Within DFT (r2SCAN), Cu₄YGe₂ (P4₂/mnm, #136) is found to have a width of hyperbolic range of 0.00 eV and a mean interband ε2 from 800 to 2500 nm of 39.
SnAlAg₂ (P4/mmm, #123) was studied in DFT (r2SCAN), where its width of hyperbolic range equals 0.00 eV and its mean interband ε2 from 800 to 2500 nm equals 43.
Within DFT (r2SCAN), Zn₃Pd₃Si (R-3m, #166) is found to have a width of hyperbolic range of 0.00 eV and a mean interband ε2 from 800 to 2500 nm of 41.
Hf₂N (dihafnium nitride) (R-3m, #166) was studied in DFT (r2SCAN), where its width of hyperbolic range equals 0.00 eV and its mean interband ε2 from 800 to 2500 nm equals 27.
Within DFT (r2SCAN), Sn₂Ga₄NiLa₂ (I4/mmm, #139) is found to have a width of hyperbolic range of 0.00 eV and a mean interband ε2 from 800 to 2500 nm of 50.
Zn₃NiNb₂ (P6₃/mmc, #194) was studied in DFT (r2SCAN), where its width of hyperbolic range equals 0.00 eV and its mean interband ε2 from 800 to 2500 nm equals 51.
MoNb (Imma, #74) was studied in DFT (r2SCAN), where its width of hyperbolic range equals 0.00 eV and its mean interband ε2 from 800 to 2500 nm equals 44.
Within DFT (r2SCAN), Mg6Ni2Rh (Immm) is found to have a width of hyperbolic range of 0.00 eV and a mean interband ε2 from 800 to 2500 nm of 38.